Computed values

H-covered GaP(001)-2×2, reaction Ga(CH3)3(g) + H* → Ga(CH3)2* + CH4(g) (exchange with a surface group; the molecule's C atom bonds to the surface group's H atom, and the rest of the molecule stays on the surface) at a surface P atom, one H on each dimer, 1.18 nm² cell
functional: RPBE//r²SCAN+rVV10
remark: not checked against measurements
energy of reaction between isolated reactants and isolated products: -0.60 eV
E(separated products, best site found) − E(separated reactants): -0.78 eV
reaction energy excluding product desorption (separated reactants to adsorbed products): -0.44 eV
energy cost of desorbing the gaseous product from the surface: -0.16 eV

Ta(110) with a terrace Br density of 0.8 per nm², etch step *TaBr3 + *Br → TaBr4(g) (the Ta is an adatom, and takes Br from the terrace), 1.23 nm² slab cell
functional: RPBE//r²SCAN+rVV10
remark: not checked against measurements; the open-shell product is less sure
reaction energy with the separated products as the final state: 3.57 eV
desorption energy of the gaseous product from its lowest adsorbed form found: 3.08 eV

hydroxyl-covered α-Al2O3(0001) surface bearing 15.3 bridging OH groups nm⁻², reaction O-H* + O-Si(SiCl3)Cl2* → (O)2Si(SiCl3)Cl* + HCl (later ligand exchange; following O-H* + Si2Cl6 → O-Si(SiCl3)Cl2* + HCl; the grafted Si is bonded to one O and two OH of the surface; SiCl3 = trichlorosilyl), in-plane supercell area 1.37 nm²
functional: r²SCAN+rVV10
remark: not checked against measurements
reaction energy to the separated products at the best site found: 0.68 eV

reaction Ir(acac)(CO)2* + H* → Ir(CO)2* + Hacac* on Ir(100), Hacac: acetylacetone (enol), acac: acetylacetonate
functional: RPBE//rev-vdW-DF2
remark: this method puts whole depositions too far uphill
ΔE of reaction with adsorbates at infinite separation: -0.55 eV

reaction AlBrCl* → AlBr* + Cl* on Al-terminated D023-ZrAl3(110)
functional: rev-vdW-DF2
remark: this method puts whole depositions too far uphill
ΔE of reaction with adsorbates at infinite separation: 0.11 eV

(101) surface of α-cristobalite SiO2 with 4.9 Q³ silanols per nm², reaction Zr-O-H* + SiH3(NiPr2) → Zr-O-SiH3* + HNiPr2 (next cycle's ligand exchange; following O-H* + ZrCl4 → O-ZrCl3* + HCl and then O-ZrCl3* + H2O → O-ZrCl2(OH)* + HCl and then O-ZrCl2(OH)* + H2O → O-ZrCl(OH)2* + HCl and then O-ZrCl(OH)2* + H2O → O-Zr(OH)3* + HCl; the grafted Zr is bonded to one O and one OH of the surface), A_cell = 1.63 nm²
functional: r²SCAN+rVV10
remark: not checked against measurements; the by-product is still bonded
energy change on going from infinitely separated reactants to surface-bound products, before any desorb: -1.49 eV
ΔE for desorption of the volatile product: 0.70 eV

the reaction AlH(N(CH3)2)2* → AlH(N(CH3)2)* + N(CH3)2* on Al/Ru-terminated RuAl(110)
functional: r²SCAN+rVV10//rev-vdW-DF2
remark: this method puts whole depositions too far uphill; the slab's lower magnetic state isn't used
ΔE of reaction with adsorbates at infinite separation: 0.38 eV

porous methylated silica glass (SiCOH) containing two CH3 groups per three Si (modeled by Si27C18O45H54), reaction Si-CH3 + CH3OH → Si-OCH3 + CH4 of one molecule with one Si-CH3 bond, representative scissile bond of 1.84 Å, attacked Si center bearing 3 O and 1 C, departing C bearing 3 H and 1 Si, angled 111°, 111° and 111° from that bond
functional: PBE0-D3(BJ) on r²SCAN+rVV10 geometries
remark: the same calculation in r2SCAN+rVV10 missed its lab check on reaction energies; the glass is a bond-switching model
energy change on reaction (starting from the free gas and the empty glass, by-product lost to the gas phase, negative if energetically favoured): -1.11 eV

hydroxylated m-ZrO2(-111) with 4.5 bridging OH per nm², reaction O-H* + (O)2Zr(NEtMe)2* → (O)3Zr(NEtMe)* + HNEtMe (later ligand exchange; following O-H* + Zr(NEtMe)4 → O-Zr(NEtMe)3* + HNEtMe and then O-H* + O-Zr(NEtMe)3* → (O)2Zr(NEtMe)2* + HNEtMe; the grafted Zr is bonded to four O of the surface), A_cell = 1.33 nm²
functional: r²SCAN+rVV10
remark: not checked against measurements; may be largely strain; the initial surface has a lower form
energy of reaction including desorption of the gaseous product: 1.47 eV
reaction energy to the bound products, pre-desorption: -0.06 eV

ScF3(100) at its fivefold site, ligand transfer F* + HCOOH → HCOO* + HF, which hands HCOO to a top Sc atom (originally bonded to 5 F), 1.62 nm² cell
functional: HSE06-D3(BJ)//r²SCAN+rVV10
remark: not checked against measurements; the product has a lower form
E_rxn, isolated reactants to isolated products: -0.08 eV
desorption energy of the gaseous reaction product: 1.28 eV

H/InN(0001), with the reaction site excluded from the H coverage, reaction CH3* + H* → CH2* + H2(g) (elimination from an adsorbed fragment; the group's H leaves with the other site's H) at two neighbouring top atoms (In-CH3 and In-H), θ_H = 0.75 ML, cell area 1.30 nm²
functional: HSE06-D3(BJ)//r²SCAN+rVV10
remark: not checked against measurements
energy change of reaction, final state = separated products: 1.73 eV
reaction energy to the separated products at the best site found: 1.66 eV
E_rxn, adsorbed final state, no desorption: 1.57 eV
energy cost of desorbing the gaseous product from the surface: 0.16 eV

Hf2Si2O5N2 with an amorphous structure, reaction Hf-O + H2 → Hf-H + H-O of one molecule with one Hf-O bond, one representative bond, d(Hf–O) = 2.33 Å, attacked Hf bound to 5 O + 2 N, leaving O to 1 Si + 2 Hf, angles to the bond at O = 87°, 108°
functional: PBE0-D3(BJ) on r²SCAN+rVV10 geometries
remark: the same calculation in r2SCAN+rVV10 missed its lab check on reaction energies; a learned potential made the glass; other bonds change too; the search is unsure in glasses with a metal; the attacked bond doesn't fully break
overall reaction energy from the free gas molecule and guest-free glass to the product (negative if downhill): 1.00 eV

the reaction SiHBr* → SiH* + Br* on Si-terminated Mo5Si3(110)
functional: rev-vdW-DF2
remark: not checked against measurements
ΔE of reaction with adsorbates at infinite separation: -0.49 eV

Y2Si2O7 with an amorphous structure, reaction Si-O + NH3 → Si-NH2 + H-O of one molecule with one Si-O bond, at a representative 1.64 Å Si–O bond, with the attacked Si coordinated by 4 O, and the leaving O by 2 Si and 1 Y at 101° and 121° to that bond
functional: r²SCAN on r²SCAN+rVV10 geometries
remark: the same calculation in r2SCAN+rVV10 missed its lab check on reaction energies; a learned potential made the glass; other bonds change too; the search is unsure in glasses with a metal; includes a lasting rearrangement of the glass
overall reaction energy from the free gas molecule and guest-free glass to the product (negative if downhill): 1.77 eV

otherwise hydrogen-covered (0001) face of 4H-SiC with bilayer steps, reaction CH3* + H* → CH2* + H2(g) (elimination from an adsorbed fragment; the group's H leaves with the other site's H) at two neighbouring atoms of a step's edge (C-CH3 and C-H), in-plane supercell area 2.62 nm²
functional: HSE06-D3(BJ)//r²SCAN+rVV10 with a CCSD(T) cluster correction
remark: not checked against measurements
energy change of reaction, final state = separated products: 4.06 eV
E_rxn, adsorbed final state, no desorption: 3.98 eV
energy cost of desorbing the gaseous product from the surface: 0.08 eV

formation of cyclo[CH(SiH)CHCHCHCH]* and H* from cyclo[CH(SiH2)CHCHCHCH]* on the Ti5Si3(0001) facet with Si/Ti termination
functional: RPBE//rev-vdW-DF2
remark: not checked against measurements; the program warned about an electronic state
ΔE of reaction with adsorbates at infinite separation: -0.22 eV